Calculated properties

LAK on r²SCAN geometries gives an O atom (bonded to 2 Ga and 1 Zn; 3.66 Å from the defect) at an O vacancy holding one H (charge -1; as H on metal; the missing O was bonded to 1 Ga and 3 Zn; nearest metals Zn at 2.0 Å, Ga at 2.2 Å, Zn at 2.5 Å, Zn at 2.5 Å and Zn at 2.7 Å) in reduced-density amorphous InGaZnO4 (ρ = 5.53 g cm⁻³) (remark: such values missed their lab check; a learned potential made the glass; it may ionize in a larger cell; metals trap two of the electrons, and in HSE06 such forms are almost never as stable as charge +1) a ¹⁷O quadrupole coupling constant (C_Q) of 4.67 MHz.